Simulation summary

missing oxygen atom in the amorphous InGaZnO4 network, number of atoms: 168, sample index: 5; HISS (remark: a learned potential made the glass; not checked against measurements; corrected for the glass's own relaxation); long-range Em from the lowest-energy site in the +2 charge state 1.23 eV
fragmentation of gaseous Ni(PF3)2 into Ni(PF3) and PF3⁻ upon electron capture; ωB97M-V//ωB97X-D3(BJ) (remark: not checked against measurements); thermodynamic threshold energy at 0 K 1.89 eV
monoclinic ZrO2, Ge substituting for Zr (Ge_Zr), q = -2; r2SCAN (remark: such values missed their lab check, which had only other elements); initial-state Zr 3d core-level binding energy shift relative to the pristine crystal for an atom 3.1 Å from the defect center -0.34 eV; mean initial-state Zr 3d binding energy shift of 2 atoms at 3.4 Å from the defect centre, relative to the pristine crystal -0.41 eV; mean initial-state Zr 3d binding energy shift of 2 atoms at 3.6 Å from the defect centre, relative to the pristine crystal -0.42 eV; initial-state Zr 3d core-level binding energy shift relative to the pristine crystal for an atom 3.8 Å from the defect center -0.44 eV; initial-state Zr 3d core-level binding energy shift relative to the pristine crystal for an atom 4.1 Å from the defect center -0.44 eV
gaseous SnH2(thf), name: dihydrido(tetrahydrofuran)tin; CCSD(T)//ωB97X-D3(BJ) (remark: not checked against measurements); vertical IP 7.76 eV; IE_ad (cation made up of loosely associated fragments) 6.70 eV; adiabatic electron affinity (AEA) with the anion as a loose complex of fragments 0.74 eV; anion vertical detachment energy (anion consists of loosely bound fragments) 1.42 eV
gas-phase reaction BMe2(CH2SiMe3) → BMe2 + CH2SiMe3; r2SCAN-D4//PBE0-D3(BJ) (remark: not checked against measurements); BDE at 298 K 407.5 kJ/mol
alpha-quartz SiO2 (P3221), F on O's site next to interstitial H, charge +1, spin 1/2, about C1 symmetry, nucleus: O with 2 Si at 1.61 to 1.62 Å, 2.27 Å from the atom with the most spin; PBEsol on HSE06 geometries (remark: this charge is never the stable one); isotropic ¹⁷O hyperfine constant A_iso -13.9 MHz; axial component of the ¹⁷O hyperfine tensor, (A∥ − A_iso)/2 -6.17 MHz; nuclear quadrupole coupling constant of ¹⁷O -5.04 MHz; Voronoi spin population of the atom 0.035 electrons
clean Rh(111) surface, C atom (in C2H5Ga; bonded to 3 H and C) of reacted GaEt3 (split into C2H5Ga (on Rh) and 2 × C2H5 (on Rh)), surface concentration Γ = 1.01 nm⁻²; r2SCAN+rVV10 (remark: other products may be lower); r(C-H) 1.09 Å; d(C–C) 1.53 Å; height h above the top non-H atom of the adsorbate-free slab 4.2 Å
clean W(110) surface, Mo(C6H6)2 adsorbed on a full inhibitor layer of acetic acid (bound by AcOH → C2H3O2* + ½ H2; 7.4 per nm²), less one molecule per cell,, 1.48 nm² of surface per supercell; rev-vdW-DF2//r2SCAN+rVV10 (remark: not checked against measurements; a structure isn't fully relaxed); molecular adsorption energy (negative if bound) -0.31 eV
clean Si(100) (p(2×2), buckled dimers), one impact of a neutral 5 eV H atom, incidence ⊥ surface, top-layer Si 1.79 Å off the incident axis, another Si 0.84 Å off it at depth 1.4 Å, slab T = 0 K, depth from the top host atom (+ below, − above); r2SCAN molecular dynamics (remark: the slab is thin for this impact; one trajectory, not a mean); instantaneous penetration depth of the projectile at 11.8 fs 1.14 Å; instantaneous penetration depth of the projectile at 13.8 fs 1.59 Å; instantaneous penetration depth of the projectile at 29.5 fs 4.89 Å; instantaneous penetration depth of the projectile at 31.3 fs 4.72 Å; instantaneous penetration depth of the projectile at 54 fs 6.81 Å; instantaneous penetration depth of the projectile at 78 fs 9.77 Å
C6* (chain) → CCCC* + C2* on Co/Si-terminated CoSi(100), chain-C6: a chain of bare carbon atoms; RPBE//rev-vdW-DF2 (remark: the barrier may be far too high, as the path may not begin at the reactant's lowest pose); energy barrier for the surface reaction from the adsorbed initial state 1.48 eV
product complex of the gas-phase protolysis Rh(CH2CHCH2)3 + CH3CH(CH3)OH → Rh(CH3CH(CH3)O)(CH2CHCH2)2 + CH3CHCH2, multiplicity: singlet; ωB97X-D3(BJ); entropy relative to the separated reactants at 298 K and 1 bar -183.0 J/(mol K); net charge of the first reactant fragment from Hirshfeld population analysis 0.31 e
amorphous Si3N4 with 4.3 NH2 and 4.3 NH per nm², reaction [C5H7O2]* + HfI4 → I* + [C5H7O2]HfI3 at a full inhibitor layer of acetylacetone (enol) (bound by Hacac + NH2* → C5H7O2* + NH3; 3.4 per nm²), less one molecule per cell,, 1.16 nm² cell, gas at 10 Pa; transition-state theory on r2SCAN+rVV10 (remark: not checked against measurements; its edge-sharing tetrahedra may be unusually reactive; one patch of a glass that a learned potential made; the slab has a lower form; with estimated vibrations); log₁₀ of the net reaction rate per surface site (s⁻¹) at 150 °C, side reactions ignored -12.7; log₁₀ of the net reaction rate per surface site (s⁻¹) at 250 °C, side reactions ignored -7.8; log₁₀ of the net reaction rate per surface site (s⁻¹) at 350 °C, side reactions ignored -5.7
bare monoclinic HfO2(-111), C atom (bonded to 3 C and Ru; one of 2 alike) of intact adsorbed Ru(EtCp)2, coverage 0.76 per nm²; r2SCAN ΔSCF on r2SCAN+rVV10 geometries (remark: its lab check passed, but had no case like this); carbon 1s ionisation energy referred to the adsorbate-free surface's vacuum level after calibration against a single measured line 290.15 eV
bare Ru(0001), inhibitor layer of methoxytrimethylsilane (bound by SiMe3(OMe) → SiC4H11O* + ½ H2), 1.57 nm² cell; r2SCAN+rVV10 (remark: this method missed its lab check on layers' densities and losses; a molecule has in effect broken); saturation density of molecules, until sites are exhausted or further molecules bind over 0.9 eV more weakly than the first 2.5 molecules per nm²
InF3(01-12) slab, reaction In* + 3 F* + HBr(g) → In vacancy + InF2Br(g) + HF(g) at a top In atom (originally bonded to 6 F), periodic surface cell, 1.17 nm² in area; rev-vdW-DF2//r2SCAN+rVV10 (remark: r2SCAN+rVV10 missed its lab check on which materials etch); overall reaction energy per removed atom 3.44 eV
Si dangling bond back-bonded to three C atoms near the Al2O3/4H-SiC(0001) interface, 0.9 Å deep in 4H-SiC, interface 1, Si-face (0001) 4H-SiC/Al2O3; HISS (remark: one site in one model; the same calculation in HSE06 failed its lab check); effective correlation energy U (negative for negative-U behavior), charge state 0 1.04 eV